{"formula": "Cu5Te2Se2", "sg": "C2/m", "xc": "DFT-r2SCAN", "absorption of a small sphere in water (400 to 700 nm) [μm²/μm³]": 23, "absorption of a small sphere in water (700 to 1350 nm) [μm²/μm³]": 14}
{"formula": "Mo3NZn3", "sg": "#227", "xc": "DFT-r2SCAN", "absorption of a small sphere in water (400 to 700 nm) [μm²/μm³]": 9.5, "absorption of a small sphere in water (700 to 1350 nm) [μm²/μm³]": 2.9}
{"formula": "SrY4Zn5", "sg": "#123", "xc": "DFT-r2SCAN", "absorption of a small sphere in water (400 to 700 nm) [μm²/μm³]": 18, "absorption of a small sphere in water (700 to 1350 nm) [μm²/μm³]": 7.3}
{"formula": "Au4Ge2La", "sg": "#136", "xc": "DFT-r2SCAN", "absorption of a small sphere in water (400 to 700 nm) [μm²/μm³]": 16, "absorption of a small sphere in water (700 to 1350 nm) [μm²/μm³]": 4.8}
{"formula": "OZr4", "sg": "#64", "xc": "DFT-r2SCAN", "absorption of a small sphere in water (400 to 700 nm) [μm²/μm³]": 15, "absorption of a small sphere in water (700 to 1350 nm) [μm²/μm³]": 4.3}
{"formula": "AgGa4In5", "sg": "#123", "xc": "DFT-r2SCAN", "absorption of a small sphere in water (400 to 700 nm) [μm²/μm³]": 3.3, "absorption of a small sphere in water (700 to 1350 nm) [μm²/μm³]": 0.96}
{"formula": "MoPt", "sg": "Amm2", "xc": "DFT-r2SCAN", "absorption of a small sphere in water (400 to 700 nm) [μm²/μm³]": 7.1, "absorption of a small sphere in water (700 to 1350 nm) [μm²/μm³]": 2.8}
{"formula": "Ba2Ge3In6", "sg": "#189", "xc": "DFT-r2SCAN", "absorption of a small sphere in water (400 to 700 nm) [μm²/μm³]": 11, "absorption of a small sphere in water (700 to 1350 nm) [μm²/μm³]": 4.1}
{"formula": "Ca2NiRhGe4", "sg": "Amm2", "xc": "DFT-r2SCAN", "absorption of a small sphere in water (400 to 700 nm) [μm²/μm³]": 18, "absorption of a small sphere in water (700 to 1350 nm) [μm²/μm³]": 8.1}
{"formula": "Ag3Ba", "sg": "#62", "xc": "DFT-r2SCAN", "absorption of a small sphere in water (400 to 700 nm) [μm²/μm³]": 32, "absorption of a small sphere in water (700 to 1350 nm) [μm²/μm³]": 7.1}
{"formula": "Au3SbSn2", "sg": "#15", "xc": "DFT-r2SCAN", "absorption of a small sphere in water (400 to 700 nm) [μm²/μm³]": 18, "absorption of a small sphere in water (700 to 1350 nm) [μm²/μm³]": 4.3}
{"formula": "FeMnZn2", "sg": "#65", "xc": "DFT-r2SCAN", "absorption of a small sphere in water (400 to 700 nm) [μm²/μm³]": 21, "absorption of a small sphere in water (700 to 1350 nm) [μm²/μm³]": 5.7}
{"formula": "Y2Ir4GaGe3", "sg": "P-4m2", "xc": "DFT-r2SCAN", "absorption of a small sphere in water (400 to 700 nm) [μm²/μm³]": 17, "absorption of a small sphere in water (700 to 1350 nm) [μm²/μm³]": 6.0}
{"formula": "CaPt6CuB2", "sg": "P6/mmm", "xc": "DFT-r2SCAN", "absorption of a small sphere in water (400 to 700 nm) [μm²/μm³]": 18, "absorption of a small sphere in water (700 to 1350 nm) [μm²/μm³]": 3.9}
{"formula": "BiO6PtTe", "sg": "#163", "xc": "DFT-r2SCAN", "absorption of a small sphere in water (400 to 700 nm) [μm²/μm³]": 5.8, "absorption of a small sphere in water (700 to 1350 nm) [μm²/μm³]": 14}
{"formula": "As2SSn6Te3", "sg": "#12", "xc": "r²SCAN+rVV10", "absorption of a small sphere in water (400 to 700 nm) [μm²/μm³]": 8.4, "absorption of a small sphere in water (700 to 1350 nm) [μm²/μm³]": 2.7}
{"formula": "Y2NiPd3Al4", "sg": "P-4m2", "xc": "DFT-r2SCAN", "absorption of a small sphere in water (400 to 700 nm) [μm²/μm³]": 32, "absorption of a small sphere in water (700 to 1350 nm) [μm²/μm³]": 4.8}
{"formula": "Ni2SiTi", "sg": "#194", "xc": "DFT-r2SCAN", "absorption of a small sphere in water (400 to 700 nm) [μm²/μm³]": 8.7, "absorption of a small sphere in water (700 to 1350 nm) [μm²/μm³]": 4.4}
{"formula": "CuP2Sc", "sg": "#129", "xc": "DFT-r2SCAN", "absorption of a small sphere in water (400 to 700 nm) [μm²/μm³]": 14, "absorption of a small sphere in water (700 to 1350 nm) [μm²/μm³]": 5.9}
{"formula": "AgAl2CaCu2", "sg": "#65", "xc": "DFT-r2SCAN", "absorption of a small sphere in water (400 to 700 nm) [μm²/μm³]": 24, "absorption of a small sphere in water (700 to 1350 nm) [μm²/μm³]": 4.8}
{"formula": "Pd3SbSr", "sg": "#74", "xc": "DFT-r2SCAN", "absorption of a small sphere in water (400 to 700 nm) [μm²/μm³]": 19, "absorption of a small sphere in water (700 to 1350 nm) [μm²/μm³]": 7.2}
{"formula": "Ag2BiMg2", "sg": "#127", "xc": "DFT-r2SCAN", "absorption of a small sphere in water (400 to 700 nm) [μm²/μm³]": 11, "absorption of a small sphere in water (700 to 1350 nm) [μm²/μm³]": 2.8}
{"formula": "Eu2Zn2P3", "sg": "C2/m", "xc": "DFT-r2SCAN", "absorption of a small sphere in water (400 to 700 nm) [μm²/μm³]": 7.1, "absorption of a small sphere in water (700 to 1350 nm) [μm²/μm³]": 4.4}
{"formula": "Ba3Au3In8", "sg": "Immm", "xc": "DFT-r2SCAN", "absorption of a small sphere in water (400 to 700 nm) [μm²/μm³]": 15, "absorption of a small sphere in water (700 to 1350 nm) [μm²/μm³]": 4.4}
{"formula": "La2CuAl3", "sg": "P63/mmc", "xc": "DFT-r2SCAN", "absorption of a small sphere in water (400 to 700 nm) [μm²/μm³]": 12, "absorption of a small sphere in water (700 to 1350 nm) [μm²/μm³]": 4.3}
{"formula": "GeHoRu", "sg": "#62", "xc": "DFT-r2SCAN", "absorption of a small sphere in water (400 to 700 nm) [μm²/μm³]": 14, "absorption of a small sphere in water (700 to 1350 nm) [μm²/μm³]": 5.4}
{"formula": "Ba8Cu3In4N5", "sg": "#71", "xc": "r²SCAN+rVV10", "absorption of a small sphere in water (400 to 700 nm) [μm²/μm³]": 15, "absorption of a small sphere in water (700 to 1350 nm) [μm²/μm³]": 5.6}
{"formula": "As2Cu5", "sg": "#72", "xc": "DFT-r2SCAN", "absorption of a small sphere in water (400 to 700 nm) [μm²/μm³]": 12, "absorption of a small sphere in water (700 to 1350 nm) [μm²/μm³]": 7.6}
{"formula": "AgAu7Ga2", "sg": "#139", "xc": "DFT-r2SCAN", "absorption of a small sphere in water (400 to 700 nm) [μm²/μm³]": 26, "absorption of a small sphere in water (700 to 1350 nm) [μm²/μm³]": 1.2}
{"formula": "Hf4AlAsN2", "sg": "P-6m2", "xc": "DFT-r2SCAN", "absorption of a small sphere in water (400 to 700 nm) [μm²/μm³]": 14, "absorption of a small sphere in water (700 to 1350 nm) [μm²/μm³]": 4.8}
{"formula": "InPdPt2", "sg": "#11", "xc": "DFT-r2SCAN", "absorption of a small sphere in water (400 to 700 nm) [μm²/μm³]": 18, "absorption of a small sphere in water (700 to 1350 nm) [μm²/μm³]": 4.4}
{"formula": "CGe2Sc2Ti2", "sg": "#139", "xc": "DFT-r2SCAN", "absorption of a small sphere in water (400 to 700 nm) [μm²/μm³]": 13, "absorption of a small sphere in water (700 to 1350 nm) [μm²/μm³]": 4.8}